Simulation summary

Calculations on Ag_4/RuAl(110) (clean surface) (most stable flat-lying geometry) with DFT-PBEsol yield a shortest Ag-Ag distance within the cluster of 2.84 Å, a shortest distance to a surface Al atom of 2.60 Å, a net Bader charge on the cluster of -0.87 e, a net Hirshfeld spin moment on the cluster of 0.0 μB and an adhesion energy against the free cluster frozen in this shape (positive if bound) of 7.11 eV.